First-principles data

Q: What does SCAN give for A15 AuV$_{3}$ (remark: doubtful: it includes the strain energy of another functional's geometry)?
A: The formation energy is -0.24 eV per atom.

Task: estimate the optB88-vdW result for triclinic ZrLi$_{2}$Rb$_{2}$S$_{4}$ (P1) (remark: doubtful: it includes the strain energy of another functional's geometry).
Answer: formation energy -1.59 eV per atom

Q: What does PBEsol give for Pb4GeTe5 (R-3m)?
A: The formation energy is -0.31 eV per atom.

Task: estimate the r²SCAN+D3(BJ) result for monoclinic NbInS$_{3}$ (P2$_{1}$/m).
Answer: formation energy -0.91 eV per atom

Q: What does HSE06 give for hexagonal LuKTe$_{2}$ (P6$_{3}$/mmc)?
A: The formation energy is -1.55 eV per atom.

Q: What does mBEEF give for Pb3HgZnS5 (R3m) (remark: doubtful: it includes the strain energy of another functional's geometry)?
A: The formation energy is -0.41 eV per atom.

Q: What does mBEEF give for tetragonal AgCuCo$_{4}$ (P4/mmm)?
A: The formation energy is 0.13 eV per atom.

Q: What does r2SCAN give for tetragonal Ni$_{2}$CoTa (P4/mmm)?
A: The formation energy is -0.24 eV per atom.

Q: What does SevenNet-l3i5 (machine-learned potential) give for hexagonal SnAlCu$_{6}$ (P-6m2)?
A: The formation energy is -0.08 eV per atom.

Task: estimate the PBEsol result for orthorhombic Zr$_{2}$MoHfSi$_{4}$ (Pmmm).
Answer: formation energy -0.46 eV per atom

Task: estimate the SOGGA result for tetragonal InAlBaPo$_{4}$ (P4$_{2}$22).
Answer: formation energy -0.54 eV per atom

Q: What does SevenNet-0 (machine-learned potential) give for tetragonal ZrHf$_{3}$O$_{8}$ (P-42m)?
A: The formation energy is -3.49 eV per atom.

Q: What does r2SCAN give for orthorhombic Co$_{5}$RuW$_{2}$ (Amm2) (remark: doubtful: a missing or small moment may come from starting with too little spin, or none)?
A: The formation energy is 0.10 eV per atom.

Q: What does r²SCAN-L give for orthorhombic W$_{3}$CP (Cmcm) (remark: doubtful: it includes the strain energy of another functional's geometry)?
A: The formation energy is 0.06 eV per atom.

Task: estimate the HSE06 result for K6O2ClBr (Cmmm).
Answer: formation energy -1.40 eV per atom

Q: What does PBEsol give for orthorhombic PdNiRh$_{4}$Ti$_{2}$ (Cmmm)?
A: The formation energy is -0.60 eV per atom.

Q: What does WC give for tetragonal ZnSnPbSe$_{3}$ (I4mm)?
A: The formation energy is -0.45 eV per atom.

Q: What does optPBE-vdW give for orthorhombic C$_{10}$H$_{4}$F$_{2}$O$_{2}$Se (Pnma)?
A: The formation energy is -0.29 eV per atom.

Task: estimate the MACE-MPA-0 (machine-learned potential) result for orthorhombic InTlO$_{2}$ (Ima2).
Answer: formation energy -1.27 eV per atom

Q: What does RPA@r²SCAN give for MoIr3Al2 (P4/mmm)?
A: The formation energy is -0.76 eV per atom.

Q: What does RPA@r²SCAN give for cubic NiBiO$_{3}$ (Pm-3m)?
A: The formation energy is -0.95 eV per atom.

Q: What does PBEsol give for ZrTi3B2 (P1) (P1 order with 46% unlike pairs)?
A: The formation energy is -0.50 eV per atom.

Q: What does RPA@r²SCAN give for rhombohedral NiV$_{2}$TiSi$_{2}$ (R-3m)?
A: The formation energy is 0.00 eV per atom.

Task: estimate the SevenNet-0 (machine-learned potential) result for Ti6Fe5Al (Immm).
Answer: formation energy -0.48 eV per atom